PbGe3 in P3m1; LDA; density of states within about 0.2 eV of the Fermi level: 0.336 states/eV per atom
Pd6NiSn in P4/mmm, on the lattice of Pd6NiGa; PBEsol; density of states within about 0.2 eV of the Fermi level: 1.161 states/eV per atom
Mg$_{2}$HfZrIr$_{2}$Ga$_{2}$ in P-4m2; PBEsol+SOC; density of states within about 0.2 eV of the Fermi level: 0.425 states/eV per atom
Mg$_{2}$NiGaO$_{6}$ in R3, -0.5% (0001) biaxial strain; PBEsol; density of states within about 0.2 eV of the Fermi level: 0.594 states/eV per atom; spin polarisation near the Fermi level: -68.10 %; largest spin moment on one atom: 0.235 μB; energy relative to the unstrained cell: 0.589 meV/atom; mean in-plane stress, positive in tension: -1.570 GPa
Ba$_{2}$IrNiO$_{6}$ in Fm-3m; LDA+U; density of states within about 0.2 eV of the Fermi level: 0.583 states/eV per atom; spin polarisation near the Fermi level: 13.34 %; largest spin moment on one atom: 1.792 μB
PdNiGe$_{2}$ in P2$_{1}$/m, external pressure of 6 GPa; HSE06; density of states within about 0.2 eV of the Fermi level: 0.255 states/eV per atom
Re₂SSeTe₂ in R3m; LDA; density of states within about 0.2 eV of the Fermi level: 0.839 states/eV per atom
Hf$_{2}$ScN in R3m; vdW-DF2; density of states within about 0.2 eV of the Fermi level: 0.850 states/eV per atom; mean Fermi velocity: 2.327 10⁵ m/s
In$_{3}$Al$_{2}$N$_{2}$As$_{3}$ in R3m; r²SCAN; density of states within about 0.2 eV of the Fermi level: 0.070 states/eV per atom
MgScGa$_{6}$ in P4/mmm; SOGGA11; density of states within about 0.2 eV of the Fermi level: 0.502 states/eV per atom
Ba$_{2}$AgAuIn in Imm2, -1.2% [010] uniaxial strain; LDA; density of states within about 0.2 eV of the Fermi level: 0.678 states/eV per atom
Pd2CuSn in P4/mmm; rMS-RPBEl; density of states within about 0.2 eV of the Fermi level: 0.383 states/eV per atom; mean Fermi velocity: 6.948 10⁵ m/s
Ti$_{2}$MnIr$_{2}$PdAl$_{2}$ in P-4m2, +0.8% (001) biaxial strain; TM; density of states within about 0.2 eV of the Fermi level: 0.336 states/eV per atom
In$_{4}$N$_{2}$AsSb in P-4m2, +1.5% [100] uniaxial strain; HSE06; density of states within about 0.2 eV of the Fermi level: 0.153 states/eV per atom
Sc$_{4}$Fe$_{2}$O in I4/mmm; PBEsol; density of states within about 0.2 eV of the Fermi level: 1.129 states/eV per atom; spin polarisation near the Fermi level: -49.02 %; largest spin moment on one atom: 1.438 μB
NiIr2Cu5 in Pmmm, on the lattice of NiAg2Cu5; LDA; density of states within about 0.2 eV of the Fermi level: 1.070 states/eV per atom
NiAg$_{2}$Cu$_{5}$ in Pmmm; r2SCAN-L; density of states within about 0.2 eV of the Fermi level: 0.358 states/eV per atom